Simulation summary

formula; space group; system; functional; remark; Hall carrier concentration n_H at 295 K (from the magnitude of the mean R_H) [×10²² cm⁻³]; Hall mobility at 295 K normalized to a 1 nm mean free path [cm² V⁻¹ s⁻¹]
Rh2Ge; Pnma; r2SCAN structure, axes b < a < c; LAK + Boltzmann transport with a constant mean free path; the same calculation in r2SCAN missed its lab check; 4.32; 0.973
Ta5N6; P63/mcm, no. 193; r2SCAN-relaxed structure; LAK + Boltzmann transport with a constant mean free path; the same calculation in r2SCAN missed its lab check; 1.56; 2.22
V3Co; Pm-3n; r2SCAN structure; HSE06 + Boltzmann transport with a constant mean free path; the same calculation in r2SCAN missed its lab check; 2.05; 1.89
CaRhIn4; Pmma, no. 51; r2SCAN-relaxed structure, b < c < a; LAK + Boltzmann transport with a constant mean free path; the same calculation in r2SCAN missed its lab check; 0.933; 2.29